Simulation summary

polar orthorhombic Hf0.25Zr0.75O2 (space group 29) with a cation-site Si fraction of 3.12%, stress-free, one Zr24Hf7SiO64 SQS, monodomain, 1 = long axis, 3 = polarization direction with fluorite as the nonpolar reference by DFT-LDA (remark: not checked against measurements) → stiffness coefficient C11 373 GPa, stiffness coefficient C22 389 GPa, stiffness coefficient C33 382 GPa, stiffness coefficient C23 137 GPa, stiffness coefficient C13 124 GPa, stiffness coefficient C12 151 GPa
polar orthorhombic (Pca21) ZrO2 with Sn on 6.25% of the cation sites, (001) film at 0% biaxial strain, one quasi-random Zr30Sn2O64 cell, single domain, axis 1 the long one and 3 along the polarization as counted from fluorite by r2SCAN+rVV10 (remark: not checked against measurements) → stiffness coefficient C11 332 GPa, stiffness coefficient C22 379 GPa, stiffness coefficient C33 366 GPa, stiffness coefficient C23 118 GPa, stiffness coefficient C13 87 GPa, stiffness coefficient C12 127 GPa
polar orthorhombic Hf0.5Zr0.5O2 (space group Pca2_1) with 3.12% of the cations replaced by Ca and 3.12% by W, stress-free, one Hf15Zr15CaWO64 SQS, monodomain, 1 = long axis, 3 = polarization direction with fluorite as the nonpolar reference by DFT-LDA (remark: not checked against measurements) → stiffness coefficient C11 394 GPa, stiffness coefficient C22 393 GPa, stiffness coefficient C33 373 GPa, stiffness coefficient C23 133 GPa, stiffness coefficient C13 125 GPa, stiffness coefficient C12 160 GPa
polar orthorhombic (Pca21) ZrO2 with Al on 6.25% of the cation sites and compensating vacancies on 1.56% of the O sites, with the dopants filling adjacent cation planes in turn, normal to the polar phase's c axis, stress-free, Zr30Al2O63 cell, single domain, axis 1 the long one and 3 along the polarization as counted from fluorite by r²SCAN (remark: not checked against measurements) → stiffness coefficient C11 286 GPa, stiffness coefficient C22 376 GPa, stiffness coefficient C33 369 GPa, stiffness coefficient C23 123 GPa, stiffness coefficient C13 78 GPa, stiffness coefficient C12 113 GPa
wurtzite ZnS with 16.7% Cd on the cation sublattice, zero external stress, random alloy modelled by one Zn40Cd8S48 SQS, no domain walls by r²SCAN (remark: not checked against measurements) → stiffness coefficient C11 117 GPa, stiffness coefficient C12 57 GPa, stiffness coefficient C13 45 GPa, stiffness coefficient C33 138 GPa, stiffness coefficient C44 26 GPa
wurtzite ZnO with Ca on 25% of the cation sites, (0001) film at +2% biaxial strain, one quasi-random Zn36Ca12O48 cell, single domain by r²SCAN (remark: not checked against measurements) → stiffness coefficient C11 169 GPa, stiffness coefficient C12 107 GPa, stiffness coefficient C13 93 GPa, stiffness coefficient C33 126 GPa, stiffness coefficient C44 42 GPa
polar orthorhombic Hf0.5Zr0.5O2 (space group Pca2_1) with 6.25% of the cations replaced by Si and 6.25% by Ce, stress-free, one Hf14Zr14Si2Ce2O64 SQS, monodomain, 1 = long axis, 3 = polarization direction with fluorite as the nonpolar reference by GGA-PBEsol (remark: not checked against measurements) → stiffness coefficient C11 293 GPa, stiffness coefficient C22 327 GPa, stiffness coefficient C33 335 GPa, stiffness coefficient C23 113 GPa, stiffness coefficient C13 102 GPa, stiffness coefficient C12 115 GPa
polar orthorhombic (Pca21) HfO2 with Lu on 6.25% of the cation sites and compensating vacancies on 1.56% of the O sites, (111) film at +2% biaxial strain, one quasi-random Hf30Lu2O63 cell, single domain, axis 1 the long one and 3 along the polarization as counted from fluorite by GGA-PBEsol (remark: not checked against measurements) → stiffness coefficient C11 299 GPa, stiffness coefficient C22 365 GPa, stiffness coefficient C33 367 GPa, stiffness coefficient C23 113 GPa, stiffness coefficient C13 84 GPa, stiffness coefficient C12 110 GPa
polar orthorhombic (Pca21) HfO2 with N on 3.12% of the anion sites and compensating vacancies on 1.56% of the O sites, (001) film at 0% biaxial strain, Hf32O61N2 cell, single domain, axis 1 the long one and 3 along the polarization as counted from fluorite by r²SCAN (remark: not checked against measurements) → stiffness coefficient C11 392 GPa, stiffness coefficient C22 411 GPa, stiffness coefficient C33 418 GPa, stiffness coefficient C23 136 GPa, stiffness coefficient C13 115 GPa, stiffness coefficient C12 150 GPa
wurtzite GaN with Be on 16.7% of the cation sites and Ge on 16.7% of the cation sites, stress-free, one quasi-random Ga32Be8Ge8N48 cell, single domain by r2SCAN+rVV10 (remark: not checked against measurements) → stiffness coefficient C11 367 GPa, stiffness coefficient C12 126 GPa, stiffness coefficient C13 92 GPa, stiffness coefficient C33 404 GPa, stiffness coefficient C44 103 GPa
Y- and H-doped o-ZrO2 (Pca2₁), Y on 6.25% of cation sites and H on 3.12% of anion sites, stress-free, one Zr30Y2O62H2 SQS, monodomain, 1 = long axis, 3 = polarization direction with fluorite as the nonpolar reference by r²SCAN (remark: not checked against measurements) → stiffness coefficient C11 340 GPa, stiffness coefficient C22 375 GPa, stiffness coefficient C33 371 GPa, stiffness coefficient C23 124 GPa, stiffness coefficient C13 101 GPa, stiffness coefficient C12 132 GPa
HfO2:Se in the polar Pca21 orthorhombic phase, 6.25% anion-site substitution, at zero stress, Hf32O60Se4 supercell without domain walls, tensor axes: 1 long axis, 3 along P (P = 0 in fluorite) by r²SCAN (remark: not checked against measurements) → stiffness coefficient C11 336 GPa, stiffness coefficient C22 311 GPa, stiffness coefficient C33 322 GPa, stiffness coefficient C23 129 GPa, stiffness coefficient C13 104 GPa, stiffness coefficient C12 176 GPa
polar orthorhombic ZrO2 (space group Pca2_1) with 3.12% of the cations replaced by Si and 3.12% by Ce, stress-free, one Zr30SiCeO64 SQS, monodomain, 1 = long axis, 3 = polarization direction with fluorite as the nonpolar reference by r2SCAN+rVV10 (remark: not checked against measurements) → stiffness coefficient C11 309 GPa, stiffness coefficient C22 338 GPa, stiffness coefficient C33 364 GPa, stiffness coefficient C23 111 GPa, stiffness coefficient C13 90 GPa, stiffness coefficient C12 102 GPa
wurtzite Zn0.67Mg0.33O with S on 8.33% of the anion sites, stress-free, one quasi-random Zn32Mg16O44S4 cell, single domain by GGA-PBEsol (remark: not checked against measurements) → stiffness coefficient C11 186 GPa, stiffness coefficient C12 106 GPa, stiffness coefficient C13 95 GPa, stiffness coefficient C33 184 GPa, stiffness coefficient C44 39 GPa
wurtzite GaN with 4.17% of the anions replaced by As, unstrained single-domain Ga48N46As2 supercell by HSE (remark: not checked against measurements) → stiffness coefficient C11 347 GPa, stiffness coefficient C12 127 GPa, stiffness coefficient C13 92 GPa, stiffness coefficient C33 383 GPa, stiffness coefficient C44 95 GPa
Y- and F-doped o-HfO2 (Pca2₁), Y on 3.12% of cation sites and F on 1.56% of anion sites, stress-free, one Hf31YO63F SQS, monodomain, 1 = long axis, 3 = polarization direction with fluorite as the nonpolar reference by GGA-PBEsol (remark: not checked against measurements) → stiffness coefficient C11 386 GPa, stiffness coefficient C22 394 GPa, stiffness coefficient C33 385 GPa, stiffness coefficient C23 131 GPa, stiffness coefficient C13 117 GPa, stiffness coefficient C12 152 GPa